crystal & space group & system & functional & remark & result \\
\hline
zirconium ditelluride (ZrTe2) & P-3m1 & -0.5% biaxial strain in the (0001) plane & TPSS & - & electronic density of states near the Fermi level (within about 0.2 eV) 0.334 states/eV per atom; average vF 5.571 10⁵ m/s \\
SnMoTe4 & P-3m1 & - & rev-vdW-DF2 & - & electronic density of states near the Fermi level (within about 0.2 eV) 0.803 states/eV per atom \\
TaMoTe4 & - & 2D slab, +1% biaxial strain in its plane & DFT-PBEsol & - & electronic density of states near the Fermi level (within about 0.2 eV) 0.744 states/eV per atom \\
Cs2TlMnF6 & Fm-3m & - & DFT-PBE & - & electronic density of states near the Fermi level (within about 0.2 eV) 0.381 states/eV per atom; DOS spin polarization near EF 100 %; highest spin magnetic moment among all atomic sites 3.705 μB \\
V3Re7 & P3m1 & - & DFT (r2SCAN) & - & electronic density of states near the Fermi level (within about 0.2 eV) 1.188 states/eV per atom \\
Ga3Sb2As & P3m1 & +1.5% biaxial strain in the (0001) plane & DFT-PBEsol & - & electronic density of states near the Fermi level (within about 0.2 eV) 0.039 states/eV per atom; strain energy 4.283 meV atom⁻¹; mean in-plane stress (negative in compression) 1.759 GPa \\
IrPb & R-3m & - & DFT (r2SCAN) & - & electronic density of states near the Fermi level (within about 0.2 eV) 0.635 states/eV per atom; average vF 5.713 10⁵ m/s; total-energy difference E − E_P6/mmm 342.4 meV atom⁻¹ \\
TiWN & Cm & -2.25% biaxial strain in the (001) plane, other dimensions held & AM05 & - & electronic density of states near the Fermi level (within about 0.2 eV) 0.344 states/eV per atom; strain energy 26.62 meV atom⁻¹; mean in-plane stress (negative in compression) -16.89 GPa \\
Y4Pd4InBi & P4/m & - & AM05 & - & electronic density of states near the Fermi level (within about 0.2 eV) 0.645 states/eV per atom \\
LiNbO3-type TiFeO3 & - & - & WC & doubtful & electronic density of states near the Fermi level (within about 0.2 eV) 0.408 states/eV per atom; DOS spin polarization near EF -99.86 % \\
Mo2Ir & Fm-3m & - & DFT-PBE & - & electronic density of states near the Fermi level (within about 0.2 eV) 1.021 states/eV per atom; average vF 3.652 10⁵ m/s \\
Ag8S & Immm & started as Imm2 & rSCAN & - & electronic density of states near the Fermi level (within about 0.2 eV) 0.157 states/eV per atom; total-energy difference E − E_Immm 0.000 meV atom⁻¹ \\